When Mo(OH)* → MoO* + H* on Mo(321) is calculated with harmonic transition-state theory on RPBE//rev-vdW-DF2, the log10 of the rate constant of the forward reaction in s⁻¹ at 200 °C is 5.5, the log10 of the rate constant of the forward reaction in s⁻¹ at 300 °C is 6.8, the log10 of the rate constant of the forward reaction in s⁻¹ at 400 °C is 7.8 and the log10 k$_{b}$ (s⁻¹ per site, unit coverages) at 300 °C is -4.4.
We ran harmonic transition-state theory on RPBE//rev-vdW-DF2 on the reaction Ru(CH$_{2}$CHCHCH$_{2}$)(CO)$_{3}$* + O* → Ru(CH$_{2}$CHCHCH$_{2}$)(CO)$_{2}$* + CO$_{2}$* on the Ru(0001) surface (remark: the saddle is only one stage's, and another may be higher; DFT didn't follow the whole path) and found that its lg(k$_{f}$/s⁻¹) at 200 °C, site-normalised, unit coverages is -8.4, its lg(k$_{f}$/s⁻¹) at 300 °C, site-normalised, unit coverages is -4.5, its lg(k$_{f}$/s⁻¹) at 400 °C, site-normalised, unit coverages is -1.8 and its log10 k$_{b}$ (s⁻¹ per site, unit coverages) at 300 °C is 5.1.